Calculated properties

* anatase (titanium(IV) oxide), Agᵢ diffusion, path: the lowest for long-range travel, charge +1: r²SCAN (remark: not checked against measurements) lowest principal value of the saddle's elastic dipole less the ground state's orientation average (positive if it expands the crystal) -6.2 eV, middle principal value of the saddle's elastic dipole less the ground state's orientation average (positive if it expands the crystal) 7.6 eV, highest principal value of the saddle's elastic dipole less the ground state's orientation average (positive if it expands the crystal) 13.8 eV